DFT results

Calculations on the gas-phase reaction PtCl2(CO)2 → PtCl2(CO) + CO with r²SCAN+rVV10//PBE0-D3(BJ) (remark: not checked against measurements) yield a reaction enthalpy at 298 K of 188.6 kJ/mol.
With r2SCAN meta-GGA, we obtain for Ba-doped, O-deficient tetragonal HfO2 (P42/nmc) with Ba on 6.25% of cation sites and compensating vacancies on 3.12% of O sites (cell and ions relaxed to zero stress, single Hf30Ba2O62 SQS cell) (remark: not checked against measurements; the tetragonal cell is distorted, and is tetragonal only on average) a shortest edge of the pseudocubic cell of 5.108 Å, a middle edge of the pseudocubic cell of 5.135 Å and a longest edge of the pseudocubic cell of 5.205 Å.
With r2SCAN meta-GGA, we obtain for titanium impurity at the (11-24)[1-100] symmetric tilt boundary in hexagonal close-packed ruthenium (substitutional at the most open Ru site, one solute per 0.65 nm²) (remark: this method missed its lab check) a segregation energy from a substitutional site in bulk Ru (negative if bound) of -0.37 eV.
Calculations on Mg/Mo co-substituted wurtzite GaN with cation-site fractions of 25% Mg and 8.33% Mo (cell and ions relaxed to zero stress, single Ga32Mg12Mo4N48 SQS cell) with r²SCAN+rVV10 (remark: the gap is narrow, which makes responses unsure) yield a mean Born effective charge of N (perpendicular to c) of -2.58 e and a mean Born effective charge of N (along c) of -2.75 e.
With HSE06 hybrid DFT, we obtain for Sr5Sn3 [I4/mcm, No. 140] (crystal structure from r2SCAN) (remark: the structure isn't fully relaxed; its Fermi surface is small, so slight doping could change this greatly) a ballistic conductance per area (across the (001) plane) of 0.0127 ×10¹⁵ S/m², a ballistic conductance per area (across the (100) plane) of 0.0103 ×10¹⁵ S/m², a ballistic conductance per area (across the (110) plane) of 0.0106 ×10¹⁵ S/m², a ballistic conductance per area (across the (101) plane) of 0.0110 ×10¹⁵ S/m² and a ballistic conductance per area (across the (111) plane) of 0.0109 ×10¹⁵ S/m².
With HSE06 hybrid DFT, we obtain for V_O–2H complex near the interface of a-Al2O3 on a-InGaZnO4 (1.5 Å from interface 1 on the amorphous InGaZnO4 side) (remark: one site in one model; a nearby site is lower; a lower state of another sort isn't counted; a lower structure may be missing; includes a wider rearrangement of the stack; not checked against measurements) a binding energy (positive if bound) relative to 2 separate atoms of interstitial H 4.7 Å into the amorphous InGaZnO4 (Fermi level at the CBM of amorphous InGaZnO4) of -0.53 eV.
Calculations on a knocked-on germanium atom in germanium (Ge) [Fd-3m, No. 227] (PKA bonded to 4 Ge, 144-atom supercell, T = 0 K, recoil about 3° off [110] and 37° from the direction to a bonded neighbor, impact parameter 0.2 Å with the Ge atom 4.0 Å ahead, single trajectory at a PKA energy of 32.6 eV) with r²SCAN molecular dynamics yield a potential energy over the perfect crystal's (at 6.09 fs) of 1.90 eV, a potential energy over the perfect crystal's (at 8.6 fs) of 3.73 eV, a potential energy over the perfect crystal's (at 12.54 fs) of 6.80 eV, a potential energy over the perfect crystal's (at 18.22 fs) of 7.27 eV, a potential energy over the perfect crystal's (at 27.14 fs) of 7.87 eV and a potential energy over the perfect crystal's (at 39.27 fs) of 11.61 eV.
With DFT (PBEsol), we obtain for interstitial B at the (114)[1-10] symmetric tilt grain boundary in C11b WSi2 (solute concentration at the boundary of 1 atom/0.82 nm²) (remark: not checked against measurements) a segregation energy from an interstitial site in bulk WSi2 (negative if bound) (most stable site) of -2.17 eV.
With transition-state theory on rev-vdW-DF2//r²SCAN+rVV10, we obtain for the reaction BuPO3H2 → O2P(OH)Bu* + H* (by O-H scission; BuPO3H2 = butylphosphonic acid) on Cu2O(100) with 5.6 bridging OH per nm² (a model of copper's native oxide) (1.43 nm² cell, gas at 10 Pa) (remark: this method missed its lab check on sticking probabilities; a lower path may exist; with estimated vibrations) a log10 of the rate constant of the reaction from the adsorbed state in s⁻¹ (250 °C) of 8.0.
With HSE06 on r²SCAN geometries, we obtain for 4H-SiC (P63mc) with P on 2.08% of the Si sites (1.0×10²¹ cm⁻³) (periodic array of neutral dopants, site beside 4 C (quasi-cubic), at the undoped r2SCAN lattice, site symmetry 3m, no spin-orbit coupling) (remark: not checked against measurements; another form is close in energy, and other methods may prefer it) a Fermi level above the conduction band edge (undoped host with as many electrons in rigid bands) of 0.329 eV and a density of states at the Fermi level (undoped host with as many electrons in rigid bands) of 6.5e+21 per eV per cm³.
Calculations on a vacancy of Si next to interstitial H in Si2N2O [Cmc21] (charge -2, spin 1/2, about C1 symmetry, nucleus: O with 2 Si at 1.62 to 1.63 Å, 2.7 Å from the atom with the most spin) with HSE06 hybrid DFT yield a principal ¹⁷O hyperfine value (smallest in size) of -0.59 MHz, a principal ¹⁷O hyperfine value (middle in size) of -0.87 MHz, a principal ¹⁷O hyperfine value (largest in size) of -6.29 MHz and a core-polarization part of the isotropic ¹⁷O hyperfine coupling of 1.15 MHz.
Calculations on interstitial Mn in diamond cubic Si [Fd-3m] (charge +2, spin 5/2, about Td symmetry, nucleus: Si with 4 Si at 2.35 to 2.43 Å and 1 Mn at 2.48 Å, 2.48 Å from the atom with the most spin, mean of 4 alike) with r²SCAN on HSE06 geometries (remark: the isotropic part lacks core polarization) yield an isotropic ²⁹Si hyperfine coupling a of 1.81 MHz and an axial ²⁹Si hyperfine coupling b (A∥ = a + 2b) of 1.21 MHz.
With r²SCAN+rVV10//rev-vdW-DF2, we obtain for the dissociation of adsorbed Mo(NH3) into adsorbed Mo(NH2) and H on Mo/N-terminated β-Mo2N(001) (remark: this method puts whole depositions too far uphill) a reaction energy (each species adsorbed separately) of -0.69 eV.
Calculations on the reactant complex for gas-phase oxidative addition of SiH2Cl2 to Ru(C6H6) to give RuH(SiHCl2)(C6H6) (S = 1) with ωB97X-V yield a Si-H distance (bond that the reaction breaks) of 1.47 Å, a Si-H Mayer bond order (bond that the reaction breaks) of 0.94, a Ru-Si distance (bond that the reaction forms) of 5.27 Å, a Ru-Si Mayer bond order (bond that the reaction forms) of 0.00, a Ru-H distance (bond that the reaction forms) of 4.46 Å and a Ru-H Mayer bond order (bond that the reaction forms) of 0.00.
Calculations on Zn incorporated on the Si sublattice (Zn_Si) in quartz (silicon(IV) oxide) [P3_221, No. 154] (μ_tot(q = 0) = 0 μB, μ_tot(q = -1) = 1 μB) with HISS (remark: this method missed its lab check) yield a transition level above valence band (0/-1) of 2.95 eV and a transition level below conduction band (0/-1) of 6.02 eV.
With r²SCAN + spin-orbit coupling + Boltzmann transport with a constant mean free path, we obtain for SrAlGe [P-6m2, No. 187] (crystal structure from r2SCAN) (remark: the same calculation in r2SCAN missed its lab check; the lattice has imaginary phonons at 295 K in one or more functionals; the mean Hall coefficient's sign depends on the scattering that is assumed) an ordinary weak-field Hall coefficient at 295 K (negative if electron-like) (field along a) of -0.344 ×10⁻¹⁰ m³/C, an ordinary weak-field Hall coefficient at 295 K (negative if electron-like) (field along c) of -2.71 ×10⁻¹⁰ m³/C and an ordinary weak-field Hall coefficient at 295 K (negative if electron-like) (averaged over directions) of -1.13 ×10⁻¹⁰ m³/C.